hexagonal KRbCs4Sb2 (space group P-6m2), neutral point defect v(Sb) (next to 8 Cs and 3 Rb), 32 atoms per supercell, pure elements as reference by r²SCAN => defect formation energy 2.92 eV
orthorhombic AuScO3 (space group Cmmm), neutral point defect Au(i), 30 atoms per supercell, pure elements as reference by LDA (remark: doubtful: it includes the strain energy of another functional's geometry) => defect formation energy 2.99 eV